Computed values

Task: estimate the r²SCAN+rVV10 result for the band of the Si-O stretch of OH bonded to Si (mixed with the motion of the slab's own bonds; one mode per cell) at the reacting site before the step O-HfCl3* + H2 → O-HfHCl2* + HCl (earlier: HfCl4 binds at O-H and loses Cl as HCl) on SiO2(101) (α-cristobalite, 4.9 single silanols/nm²) (computational cell 1.6 nm² in area) (remark: not checked against measurements).
Answer: infrared intensity (per cell, field normal to the surface) 23 km/mol